When a Pca2_1 Hf<sub>0.5</sub>Zr<sub>0.5</sub>O<sub>2</sub> (011) slab in vacuum (8 cation layers) (polar axis c, Hf and Zr in alternate planes, with 1 × (O added as a peroxide) on each face per 37 Å² cell, faces named by its polarization as cut) is calculated with r2SCAN+rVV10 (remark: not checked against measurements; the film left that phase as it relaxed, and what it became depends on the search), the interlayer relaxation between cation layers 7 and 8 relative to the bulk (numbered from the positive polar surface) is -35.3 %. When a Pca2_1 ZrO<sub>2</sub> (011) slab in vacuum (8 cation layers) (bulk polarization along c, pristine surfaces) is calculated with r2SCAN+rVV10 (remark: this method missed its lab check; it may have no barrier to the lower form; only metastable), the interlayer relaxation between cation layers 7 and 8 relative to the bulk (numbered from the positive polar surface) is -18.2 %.